Calculated properties

When Ca2Si3O8 [C2/m] (-0.5% biaxial strain in the (001) plane) is calculated with HSE06, the a-axis length is 10.95 Å, the b is 5.552 Å, the length of lattice vector c is 4.678 Å, the calculated density is 3.619 g cm⁻³, the ⟨d_NN⟩ is 1.834 Å and the smallest first-neighbour distance of calcium is 2.233 Å.
When BaSr3Zr4O12 [P-42m] ((001) plane strained biaxially by +0.5%) is calculated with PBEsol, the calculated direct band gap is 3.625 eV.
When Mg2ZnCdO4 [P1] (Cm order) is calculated with SCAN (remark: doubtful: it includes the strain energy of another functional's geometry), the energy per atom referenced to the C2/m atomic arrangement is 3.355 meV/atom.
We ran PBEsol on Ga2SbNAs2 [P3m1] (on the lattice of Ga2AlNAs2) and found that its mean density of states in a window of roughly ±0.4 eV centred on E_F is 0.373 states/eV per atom.